DFT results

At the DFT-r2SCAN level, tetragonal Rh₂MnMg (P4/mmm, no. 123) shows a Mn quadrupolar coupling constant CQ (absolute value) of 2.62 MHz, a highest Mn NQR frequency of 0.734 MHz, an electric field gradient (EFG) Vzz at rhodium nuclei of 1.45 ×10²¹ V/m² and an EFG asymmetry parameter η at the Rh site of 0.77.
At the DFT-r2SCAN level, ScAu8Zn2 (C2/m) shows a Zn quadrupolar coupling constant CQ (absolute value) of 5.87 MHz and a highest Zn NQR frequency of 1.74 MHz.
According to r2SCAN+U, orthorhombic CoNd₂BaO₅ (Immm, no. 71) has a Co quadrupolar coupling constant CQ (absolute value) of 120 MHz and a highest Co NQR frequency of 25.4 MHz.
At the r2SCAN+rVV10 level, orthorhombic ZrCs₂Sb₂ (Ibam, no. 72) shows a Zr quadrupolar coupling constant CQ (absolute value) of 31.9 MHz, a highest Zr NQR frequency of 9.56 MHz, an electric field gradient (EFG) Vzz at antimony nuclei of 14.8 ×10²¹ V/m², an EFG asymmetry parameter η at the Sb site of 0.25, a Sb quadrupolar coupling constant CQ (absolute value) of 194 MHz and a highest Sb NQR frequency of 57.6 MHz.
At the DFT-r2SCAN level, orthorhombic InZnRh₂Sr₂ (Ibam, no. 72) shows an In quadrupolar coupling constant CQ (absolute value) of 38.8 MHz and a highest In NQR frequency of 6.30 MHz.
According to DFT-r2SCAN, hexagonal TaInSe₂ (P6̄m2, no. 187) has a Ta quadrupolar coupling constant CQ (absolute value) of 922 MHz, a highest Ta NQR frequency of 198 MHz, an electric field gradient (EFG) Vzz at selenium nuclei of 2.05 ×10²¹ V/m² and an EFG asymmetry parameter η at the Se site of 0.00.
According to DFT-r2SCAN, hexagonal SnGaSr (P6̄m2, no. 187) has a Ga quadrupolar coupling constant CQ (absolute value) of 4.13 MHz, a highest Ga NQR frequency of 2.07 MHz, an electric field gradient (EFG) Vzz at tin nuclei of -10.3 ×10²¹ V/m² and an EFG asymmetry parameter η at the Sn site of 0.00.
At the r2SCAN+U level, Bi2MgNiO6 (P21/c) shows a Mg quadrupolar coupling constant CQ (absolute value) of 3.75 MHz, a highest Mg NQR frequency of 1.06 MHz, an electric field gradient (EFG) Vzz at nickel nuclei of 1.63 ×10²¹ V/m², an EFG asymmetry parameter η at the Ni site of 0.31, a Ni quadrupolar coupling constant CQ (absolute value) of 6.40 MHz and a highest Ni NQR frequency of 3.25 MHz.
According to DFT-r2SCAN, orthorhombic GaZn₂AuSr (Imm2, no. 44) has a Ga quadrupolar coupling constant CQ (absolute value) of 6.83 MHz and a highest Ga NQR frequency of 3.48 MHz.
At the DFT-r2SCAN level, orthorhombic La₂GeNbN₅ (Cmc2₁, no. 36) shows a Nb quadrupolar coupling constant CQ (absolute value) of 36.2 MHz and a highest Nb NQR frequency of 5.78 MHz.
At the r2SCAN+rVV10 level, K2PdBr2Cl2 (Cmmm) shows a Br quadrupolar coupling constant CQ (absolute value) of 280 MHz, a highest Br NQR frequency of 140 MHz, an electric field gradient (EFG) Vzz at chlorine nuclei of 16.9 ×10²¹ V/m², an EFG asymmetry parameter η at the Cl site of 0.15, a Cl quadrupolar coupling constant CQ (absolute value) of 33.5 MHz and a highest Cl NQR frequency of 16.8 MHz.
At the DFT-r2SCAN level, monoclinic ScAuSrS₃ (P2₁/m, no. 11) shows a Sc quadrupolar coupling constant CQ (absolute value) of 6.68 MHz and a highest Sc NQR frequency of 1.31 MHz.
According to r2SCAN+rVV10, orthorhombic NiLa₂As (Cmcm, no. 63) has an As quadrupolar coupling constant CQ (absolute value) of 14.8 MHz and a highest As NQR frequency of 7.49 MHz.
According to DFT-r2SCAN, tetragonal Co₂BaSi₂ (I4/mmm, no. 139) has a Co quadrupolar coupling constant CQ (absolute value) of 26.3 MHz, a highest Co NQR frequency of 5.64 MHz, an electric field gradient (EFG) Vzz at silicon nuclei of 2.23 ×10²¹ V/m² and an EFG asymmetry parameter η at the Si site of 0.00.
At the DFT-r2SCAN level, trigonal AlGaNi₄La₂ (P3̄m1, no. 164) shows a Ga quadrupolar coupling constant CQ (absolute value) of 47.8 MHz, a highest Ga NQR frequency of 23.9 MHz, an electric field gradient (EFG) Vzz at aluminum nuclei of 3.76 ×10²¹ V/m², an EFG asymmetry parameter η at the Al site of 0.00, an Al quadrupolar coupling constant CQ (absolute value) of 13.3 MHz and a highest Al NQR frequency of 4.00 MHz.
According to DFT-r2SCAN, tetragonal Ni₂HfB₂ (I4/mmm, no. 139) has a Ni quadrupolar coupling constant CQ (absolute value) of 2.06 MHz, a highest Ni NQR frequency of 1.03 MHz, an electric field gradient (EFG) Vzz at boron nuclei of -0.21 ×10²¹ V/m², an EFG asymmetry parameter η at the B site of 0.00, a B quadrupolar coupling constant CQ (absolute value) of 0.210 MHz and a highest B NQR frequency of 0.105 MHz.
According to DFT-r2SCAN, monoclinic Bi₂Ca₂O₂S₃ (C2/m, no. 12) has a Bi quadrupolar coupling constant CQ (absolute value) of 261 MHz, a highest Bi NQR frequency of 43.3 MHz, an electric field gradient (EFG) Vzz at oxygen nuclei of 7.06 ×10²¹ V/m², an EFG asymmetry parameter η at the O site of 0.15, an O quadrupolar coupling constant CQ (absolute value) of 4.37 MHz and a highest O NQR frequency of 1.30 MHz.
At the r2SCAN+rVV10 level, C7H4CoO2S (C2/c) shows a S quadrupolar coupling constant CQ (absolute value) of 29.4 MHz and a highest S NQR frequency of 15.0 MHz.
According to DFT-r2SCAN, La2Ti3O9 (I23) has a Ti quadrupolar coupling constant CQ (absolute value) of 14.6 MHz and a highest Ti NQR frequency of 2.88 MHz.
At the DFT-r2SCAN level, Y3AgIn3Ge2 (P-62m) shows an In quadrupolar coupling constant CQ (absolute value) of 135 MHz, a highest In NQR frequency of 22.3 MHz, an electric field gradient (EFG) Vzz at germanium nuclei of -10.1 ×10²¹ V/m², an EFG asymmetry parameter η at the Ge site of 0.00, a Ge quadrupolar coupling constant CQ (absolute value) of 48.1 MHz and a highest Ge NQR frequency of 8.01 MHz.
According to r2SCAN+rVV10, trigonal Bi₂Au₂EuCa (P3m1, no. 156) has a Eu quadrupolar coupling constant CQ (absolute value) of 70.6 MHz and a highest Eu NQR frequency of 21.2 MHz.
At the r2SCAN+rVV10 level, orthorhombic AlRb₂CsSb₂ (Ibam, no. 72) shows a Rb quadrupolar coupling constant CQ (absolute value) of 19.1 MHz, a highest Rb NQR frequency of 10.2 MHz, an electric field gradient (EFG) Vzz at aluminum nuclei of 0.21 ×10²¹ V/m², an EFG asymmetry parameter η at the Al site of 0.65, an Al quadrupolar coupling constant CQ (absolute value) of 0.744 MHz and a highest Al NQR frequency of 0.209 MHz.
According to r2SCAN+rVV10, monoclinic UCr₂Cs₂Se₆ (C2/m, no. 12) has a Cr quadrupolar coupling constant CQ (absolute value) of 2.48 MHz and a highest Cr NQR frequency of 1.25 MHz.
At the DFT-r2SCAN level, LiAlOS (Pmc21) shows an Al quadrupolar coupling constant CQ (absolute value) of 7.53 MHz, a highest Al NQR frequency of 2.21 MHz, an electric field gradient (EFG) Vzz at oxygen nuclei of 2.80 ×10²¹ V/m², an EFG asymmetry parameter η at the O site of 0.47, an O quadrupolar coupling constant CQ (absolute value) of 1.73 MHz and a highest O NQR frequency of 0.499 MHz.